Calculated properties

Within harmonic transition-state theory on optB88-vdW//rev-vdW-DF2, CH$_3$N(CH$_3$)CHCH$_2$* → N(CH$_3$)$_2$* + CH$_2$CH* on Al-terminated NiAl(100) (remark: the same calculation in rev-vdW-DF2 missed its lab check on barriers) is found to have a log10 k$_f$(200 °C) in s⁻¹ of 5.4, a log10 k$_f$(300 °C) in s⁻¹ of 6.9, a log10 k$_f$(400 °C) in s⁻¹ of 8.1, a log10 k$_b$ (s⁻¹ per site, unit coverages) at 300 °C of 0.8 and a log10 of the reactive sticking coefficient at 300 °C of 0.0. Within harmonic transition-state theory on r2SCAN+rVV10//rev-vdW-DF2, the splitting of surface-bound MoOCl$_4$ into adsorbed MoCl$_4$ and one oxygen adatom on the silicon-terminated (112) face of tetragonal MoSi$_2$ precovered with 7.3 hydrogen atoms per square nanometer (A = 1.24 nm²) (remark: the same calculation in rev-vdW-DF2 missed its lab check on clean surfaces' barriers; the layer rearranges into a higher form than its reference, and a lower one may exist; the barrier may be too high, as the path starts above the reactants' lowest state; the surface itself rearranges; may be too fast, as any rise to the separated fragments isn't counted) is found to have a log10 k$_f$(200 °C) in s⁻¹ of 1.3, a log10 k$_f$(300 °C) in s⁻¹ of 3.2 and a log10 k$_f$(400 °C) in s⁻¹ of 4.5. CH$_4$* → CH$_3$* + H* on Ir(211) at a CH$_3$ precoverage of 8.2 nm⁻² (A = 1.09 nm²) was studied in harmonic transition-state theory on optB88-vdW//rev-vdW-DF2 (remark: the same calculation in rev-vdW-DF2 missed its lab check on clean surfaces' barriers; the barrier may be too high, as the path starts above the reactants' lowest state), where its log10 k$_f$(200 °C) in s⁻¹ equals -5.0, its log10 k$_f$(300 °C) in s⁻¹ equals -2.5, its log10 k$_f$(400 °C) in s⁻¹ equals -0.8, its log10 k$_b$ (s⁻¹ per site, unit coverages) at 300 °C equals 8.1 and its log₁₀ of the reaction probability per gas-surface collision at 300 °C, without blocking by the layer equals -13.4. the surface step RhCl3* + H* → RhCl2* + HCl* on the Al/Rh-terminated RhAl(110) surface at a preadsorbed H coverage of 11.9 nm⁻² (A = 1.01 nm²) was studied in harmonic transition-state theory on optB88-vdW//rev-vdW-DF2 (remark: the same calculation in rev-vdW-DF2 missed its lab check on clean surfaces' barriers; it may split as it lands; the layer rearranges into a higher form than its reference, and a lower one may exist; may be too fast, as any rise to the separated fragments isn't counted), where its log₁₀(k$_1$/s⁻¹), forward step, per site with θ = 1 for each adsorbed reactant, T = 200 °C equals -4.7, its log₁₀(k$_1$/s⁻¹), forward step, per site with θ = 1 for each adsorbed reactant, T = 300 °C equals -1.5 and its log₁₀(k$_1$/s⁻¹), forward step, per site with θ = 1 for each adsorbed reactant, T = 400 °C equals 0.7. Within harmonic transition-state theory on rev-vdW-DF2, the reaction Ni(tmeda)Cl2* → Ni(CH3N(CH2)CH2CH2N(CH3)CH3)Cl2* + H* on Ni/Si-terminated NiSi(111) precovered with 2.6 N(CH3)2 per nm² (1.54 nm² cell, tmeda: tetramethylethylenediamine) (remark: this method missed its lab check on clean surfaces' barriers; an adsorbed state may be short-lived; the barrier may be too low, as DFT didn't follow the whole path; may be too fast, as any rise to the separated fragments isn't counted) is found to have a log10 k$_f$(200 °C) in s⁻¹ of 2.4, a log10 k$_f$(300 °C) in s⁻¹ of 4.4 and a log10 k$_f$(400 °C) in s⁻¹ of 5.7. Within harmonic transition-state theory on r2SCAN+rVV10//rev-vdW-DF2, the reaction AlH3(N(CH3)3)* → AlH2(N(CH3)3)* + H* on Al-terminated Al3Ta(110) precovered with 17.9 Ta per nm² (A = 1.4 nm²) (remark: the same calculation in rev-vdW-DF2 missed its lab check on clean surfaces' barriers; a bond is so stretched that an adsorbate may be little more than its pieces; an adsorbed state may be short-lived; it may split as it lands; no saddle, as the path falls straight to the products; may be too fast, as any rise to the separated fragments isn't counted) is found to have a log10 k$_f$(200 °C) in s⁻¹ of 12.6, a log10 k$_f$(300 °C) in s⁻¹ of 12.6 and a log10 k$_f$(400 °C) in s⁻¹ of 12.7. Within harmonic transition-state theory on optB88-vdW//rev-vdW-DF2, the elementary step Ni(CH$_3$N(CH$_3$)CH$_2$CHN(CH$_3$)CH$_3$)Cl$_2$* → NiCl$_2$* + CH$_3$N(CH$_3$)CH$_2$CHN(CH$_3$)CH$_3$* over the Ni(111) slab (remark: the same calculation in rev-vdW-DF2 missed its lab check on barriers; the barrier may be far too high, as the path may not begin at the reactant's lowest pose) is found to have a log10 k$_f$(200 °C) in s⁻¹ of 3.0, a log10 k$_f$(300 °C) in s⁻¹ of 4.7, a log10 k$_f$(400 °C) in s⁻¹ of 6.0 and a log10 k$_b$ (s⁻¹ per site, unit coverages) at 300 °C of 5.1. the surface reaction Hf(HCl)(NH)Cl_ads → Hf(NH)Cl_ads + HCl_ads at the Hf/N-terminated (100) surface of HfN was studied in harmonic transition-state theory on r2SCAN+rVV10//rev-vdW-DF2 (remark: the same calculation in rev-vdW-DF2 missed its lab check on barriers; freeing the products takes more than this barrier; a reactant or product has no intact minimum; further bonds break past the saddle), where its log10 k$_f$(200 °C) in s⁻¹ equals 10.0, its log10 k$_f$(300 °C) in s⁻¹ equals 10.4 and its log10 k$_f$(400 °C) in s⁻¹ equals 10.7. Within harmonic transition-state theory on optB88-vdW//rev-vdW-DF2, the decomposition of surface-bound CH$_3$CH$_2$OH to surface-bound CH$_3$CH$_2$O and H on Ru(0001) with 5.9 coadsorbed CH$_3$ per nm² (A = 1.02 nm²) (remark: the same calculation in rev-vdW-DF2 missed its lab check on clean surfaces' barriers) is found to have a log10 k$_f$(200 °C) in s⁻¹ of 7.9, a log10 k$_f$(300 °C) in s⁻¹ of 8.7, a log10 k$_f$(400 °C) in s⁻¹ of 9.3 and a log10 k$_b$ (s⁻¹ per site, unit coverages) at 300 °C of 1.8. Within harmonic transition-state theory on rev-vdW-DF2, the reaction Nb(CH3)3Cl2* → Nb(CH3)2Cl2* + CH3* on Si-terminated NbSi2(10-12) precovered with 7.8 Cl per nm² (1.53 nm² cell) (remark: this method missed its lab check on clean surfaces' barriers; the surface itself rearranges; an adsorbed state may be short-lived; the layer has a lower arrangement that the search missed; DFT didn't follow the whole path; may be too fast, as any rise to the separated fragments isn't counted) is found to have a log10 k$_f$(200 °C) in s⁻¹ of 6.2, a log10 k$_f$(300 °C) in s⁻¹ of 7.3 and a log10 k$_f$(400 °C) in s⁻¹ of 8.0. Within harmonic transition-state theory on r2SCAN+rVV10//rev-vdW-DF2, the reaction Mo(CH2CHCH2)Cp(CO)2* → Mo(CH2CHCH2)Cp(CO)* + CO* on Mo(110) precovered with 11.4 H per nm² (1.75 nm² cell) (remark: the same calculation in rev-vdW-DF2 missed its lab check on clean surfaces' barriers; an adsorbed state may be short-lived; the barrier may be far too high, as the top wasn't joined to the reactant; no saddle, as the path falls straight to the products; may be too fast, as any rise to the separated fragments isn't counted) is found to have a log10 k$_f$(200 °C) in s⁻¹ of 7.1, a log10 k$_f$(300 °C) in s⁻¹ of 8.3 and a log10 k$_f$(400 °C) in s⁻¹ of 9.1. Within harmonic transition-state theory on RPBE//rev-vdW-DF2, bond scission in N(CH$_3$)$_2$* yielding CH$_3$NCH$_2$* + H* on Si-terminated TaSi$_2$(10$\bar{1}$2) after adsorption of an additional 11.8 Si atoms nm⁻² (A = 1.53 nm²) is found to have a log10 k$_f$(200 °C) in s⁻¹ of -3.2, a log10 k$_f$(300 °C) in s⁻¹ of -0.5, a log10 k$_f$(400 °C) in s⁻¹ of 1.5 and a log10 k$_b$ (s⁻¹ per site, unit coverages) at 300 °C of -1.3. Within harmonic transition-state theory on RPBE//rev-vdW-DF2, the reaction Al(Me-amd)(CH3)2* → Al(Me-amd)(CH3)* + CH3* on Al-terminated θ-CuAl2(001) (Me-amd: N,N'-dimethylacetamidinate) (remark: the barrier may be far too high, as the top wasn't joined to the reactant; no saddle, as the path falls straight to the products) is found to have a log10 k$_f$(200 °C) in s⁻¹ of 2.8, a log10 k$_f$(300 °C) in s⁻¹ of 4.3, a log10 k$_f$(400 °C) in s⁻¹ of 5.4, a log10 k$_b$ (s⁻¹ per site, unit coverages) at 300 °C of 0.8 and a log10 of the reactive sticking coefficient at 300 °C of -17.4. Within harmonic transition-state theory on rev-vdW-DF2, the reaction CH2C(O)CHC(O)O* → CHC(O)CHC(O)O* + H* on Rh(100) (remark: this method missed its lab check on barriers) is found to have a log10 k$_f$(200 °C) in s⁻¹ of 6.1, a log10 k$_f$(300 °C) in s⁻¹ of 7.4, a log10 k$_f$(400 °C) in s⁻¹ of 8.2 and a log10 k$_b$ (s⁻¹ per site, unit coverages) at 300 °C of 8.2. Within harmonic transition-state theory on rev-vdW-DF2, the reaction Al(Me-amd)(CH3)* → Al(CH3)* + Me-amd* on Al/Cu-terminated η2-CuAl(001) (axes b < c < a) (Me-amd: N,N'-dimethylacetamidinate) (remark: this method missed its lab check on barriers; the saddle has no imaginary mode on a rigid slab) is found to have a log10 k$_f$(200 °C) in s⁻¹ of 2.6, a log10 k$_f$(300 °C) in s⁻¹ of 4.6, a log10 k$_f$(400 °C) in s⁻¹ of 6.0 and a log10 k$_b$ (s⁻¹ per site, unit coverages) at 300 °C of 7.2. the reaction AlH(CH3)2* → AlH(CH3)* + CH3* on Al-terminated γ-TiAl(110) precovered with 8.8 Cl per nm² (A = 1.37 nm²) was studied in harmonic transition-state theory on optB88-vdW//rev-vdW-DF2 (remark: the same calculation in rev-vdW-DF2 missed its lab check on clean surfaces' barriers; the surface itself rearranges; the layer rearranges into a lower form than its reference; it may split as it lands; the layer has a lower arrangement that the search missed; counts from the reactant's rearranged layer; the top may be too high, as its layer is in a higher form than the reactant's; the search may have missed a lower arrangement of the layer; may include a further rebuilding of the surface; the layer is metastable), where its log10 k$_f$(200 °C) in s⁻¹ equals 2.9, its log10 k$_f$(300 °C) in s⁻¹ equals 4.4 and its log10 k$_f$(400 °C) in s⁻¹ equals 5.4. the reaction Co(EtCp)2* → Co(cyclo[C(CHCH3)CHCHCHCH])(EtCp)* + H* on Co/Si-terminated CoSi2(110) was studied in harmonic transition-state theory on RPBE//rev-vdW-DF2, where its log10 k$_f$(200 °C) in s⁻¹ equals -2.8, its log10 k$_f$(300 °C) in s⁻¹ equals -0.4, its log10 k$_f$(400 °C) in s⁻¹ equals 1.3, its log10 k$_b$ (s⁻¹ per site, unit coverages) at 300 °C equals 13.1 and its log10 of the reactive sticking coefficient at 300 °C equals -16.3. the reaction CH3C(CH2)(CH3)NH2* → CH3C(CH)(CH3)NH2* + H* on Co(0001) was studied in harmonic transition-state theory on optB88-vdW//rev-vdW-DF2 (remark: the same calculation in rev-vdW-DF2 missed its lab check on barriers), where its log10 k$_f$(200 °C) in s⁻¹ equals 9.4, its log10 k$_f$(300 °C) in s⁻¹ equals 10.1, its log10 k$_f$(400 °C) in s⁻¹ equals 10.6 and its log10 k$_b$ (s⁻¹ per site, unit coverages) at 300 °C equals 7.4. Within harmonic transition-state theory on rev-vdW-DF2, SiCl$_4$* → SiCl$_3$* + Cl* on tetragonal WSi$_2$(112), Si-terminated, 4.8 CH$_3$ nm⁻² precoverage (A = 1.24 nm²) (remark: this method missed its lab check on clean surfaces' barriers; only an estimate, as no saddle converged; may be too fast, as any rise to the separated fragments isn't counted) is found to have a log10 k$_f$(200 °C) in s⁻¹ of -4.5, a log10 k$_f$(300 °C) in s⁻¹ of -1.4, a log10 k$_f$(400 °C) in s⁻¹ of 0.7 and a log₁₀ of the reaction probability per gas-surface collision at 300 °C, without blocking by the layer of -15.4. the reaction AlCpI* → AlI* + (Cp)* on Al/Co-terminated CoAl(110) was studied in harmonic transition-state theory on optB88-vdW//rev-vdW-DF2 (remark: the same calculation in rev-vdW-DF2 missed its lab check on barriers; an adsorbate's ring lies on the surface, and has nearly left its metal; the program warned about an electronic state), where its log10 k$_f$(200 °C) in s⁻¹ equals 7.7, its log10 k$_f$(300 °C) in s⁻¹ equals 8.7 and its log10 k$_f$(400 °C) in s⁻¹ equals 9.4. Within harmonic transition-state theory on r2SCAN+rVV10//rev-vdW-DF2, Cl transfer from adsorbed SiCl$_2$F to the Si/Ti-terminated C54-TiSi$_2$(131) surface (unit cell with a < b < c) to give SiClF* and Cl* (remark: the same calculation in rev-vdW-DF2 missed its lab check on barriers) is found to have a log10 k$_f$(200 °C) in s⁻¹ of 11.6, a log10 k$_f$(300 °C) in s⁻¹ of 11.8, a log10 k$_f$(400 °C) in s⁻¹ of 12.0 and a log10 k$_b$ (s⁻¹ per site, unit coverages) at 300 °C of 3.5. the cleavage of one H atom from adsorbed CH$_3$C(O)CHCCH to form CH$_2$C(O)CHCCH* and H* on the Sc/Si termination of ScSi(010) (axes chosen so that c < a < b) was studied in harmonic transition-state theory on RPBE//rev-vdW-DF2, where its log10 k$_f$(200 °C) in s⁻¹ equals 0.2, its log10 k$_f$(300 °C) in s⁻¹ equals 2.2, its log10 k$_f$(400 °C) in s⁻¹ equals 3.7 and its log10 k$_b$ (s⁻¹ per site, unit coverages) at 300 °C equals 5.1. Within harmonic transition-state theory on rev-vdW-DF2, the reaction Sc(Me-amd)Cp2* → Sc(cyclo[CCHCHCHCH])(Me-amd)(Cp)* + H* on Al/Sc-terminated Al3Sc(111) precovered with 2.5 CH3CH(CH2)CH3 per nm² (2.03 nm² cell, Me-amd: N,N'-dimethylacetamidinate) (remark: this method missed its lab check on clean surfaces' barriers; may be too fast, as any rise to the separated fragments isn't counted) is found to have a log10 k$_f$(200 °C) in s⁻¹ of 0.5, a log10 k$_f$(300 °C) in s⁻¹ of 2.8 and a log10 k$_f$(400 °C) in s⁻¹ of 4.3. Within harmonic transition-state theory on r2SCAN+rVV10//rev-vdW-DF2, the reaction of adsorbed MoBr$_2$ with adsorbed H to form adsorbed MoBr and adsorbed HBr on the Si-terminated (110) facet of Mo$_5$Si$_3$ (remark: the same calculation in rev-vdW-DF2 missed its lab check on barriers; no saddle, and the path may rise further) is found to have a log₁₀(k$_1$/s⁻¹), forward step, per site with θ = 1 for each adsorbed reactant, T = 200 °C of -13.8, a log₁₀(k$_1$/s⁻¹), forward step, per site with θ = 1 for each adsorbed reactant, T = 300 °C of -8.8, a log₁₀(k$_1$/s⁻¹), forward step, per site with θ = 1 for each adsorbed reactant, T = 400 °C of -5.2 and a log10 k$_b$ (s⁻¹ per site, unit coverages) at 300 °C of 13.1.